PBE predicts that Cd2SeSO8 in Pm has a ΔH_mix relative to CdSO4 (Pmn21) and CdSeO4 (Pmn21) of 2.152 meV atom⁻¹.